Task: estimate the DFT-r2SCAN result for the H-O interstitial pair in hexagonal elemental ruthenium (P6₃/mmc, no. 194) (96-site supercell, H–O distance 4.14 Å, no shared host neighbors, H coordinated by 6 Ru and O by 4 Ru) (remark: not checked against measurements).
Answer: pair binding energy (positive when binding is favorable) -0.004 eV

Task: estimate the RPBE on rescaled r2SCAN geometries result for the Mn-Mn pair (Mn on Al's site) in RuAl (Pm-3m) (CsCl type structure, 108-site supercell, 5.18 Å apart, on lattice sites 5.17 Å apart, sharing 1 host neighbour, parallel moments) (remark: not checked against measurements; the lone Mn would take another site where the host is poor in Ru).
Answer: pair binding energy (positive when binding is favorable) -0.012 eV

Task: estimate the PBEsol on rescaled r2SCAN geometries result for a pair of substitutional Co and Ti atoms on the Cu sublattice of cubic copper (Fm3̄m, no. 225) (supercell, N_sites = 108) (remark: the same calculation in r2SCAN missed its lab check on indium's pairs in Cu and Ag; the functionals find different magnetic states).
Answer: Eb of the most stable configuration found (Eb > 0 for attraction) 0.461 eV

Task: estimate the r2SCAN+rVV10 result for one Br atom on free-standing graphene with a divacancy whose 4 rim atoms are replaced by N and O in turn (remark: barely checked against measurements).
Answer: binding energy at the most stable site (relative to the free atom, positive if bound) 1.08 eV, relative energy at the most stable site, ½ Br₂ reference 0.08 eV and energy relative to an adatom on the pristine sheet, at its deepest site -0.34 eV

Task: estimate the RPBE on rescaled r2SCAN geometries result for the arsenic–nitrogen pair, where arsenic replaces silicon and nitrogen is displaced from the center of a vacant nickel site, in orthorhombic nickel monosilicide (Pnma, no. 62) (MnP structure type, 96-site cell, separated by 3.21 Å (3.93 Å between the unrelaxed lattice sites), 1 common host neighbour(s), N with 3 Si and 1 Ni neighbours) (remark: not checked against measurements; may include binding to the vacancy beside N; the interaction reaches far, so further shells and periodic images may matter).
Answer: pair binding energy (positive when binding is favorable) 0.112 eV

Q: What does RPBE on rescaled r2SCAN geometries give for the Cu-O pair (Cu on Rh's site and interstitial O) in Rh (Fm-3m) (108-site supercell, 4.20 Å apart, sharing 1 host neighbour, O beside 4 Rh) (remark: not checked against measurements)?
A: The pair binding energy (positive when binding is favorable) is 0.037 eV.

Task: estimate the RPBE on rescaled r2SCAN geometries result for the complex of off-centre F_Co with one O interstitial in cubic cobalt metal (Fm3̄m, no. 225) (supercell, N_sites = 108) (remark: not checked against measurements; may include binding to the vacancy beside F; the interaction reaches far, so further shells and periodic images may matter).
Answer: Eb of the most stable configuration found (Eb > 0 for attraction) 1.038 eV